Compound; Space group; Case; Theory; Density of states within about 0.2 eV of the Fermi level [states/eV per atom]
Y₅CS₅; C2/m; (100) surface plane, t_film = 5.7 Å; r²SCAN+rVV10; 0.294
Sn₂Pd₂Ba; P4/nmm; (100) surface plane, t_film = 7.1 Å; r²SCAN; 0.717